r²SCAN predicts that BrI2LiNa2 [Cmcm, No. 63] (remark: doubtful: the cell and its end members may not have kept one structure) has a Na$_3$BrI$_2$–Li$_3$BrI$_2$ mixing energy (I4/mmm endmembers as reference) of 7.875 meV/atom.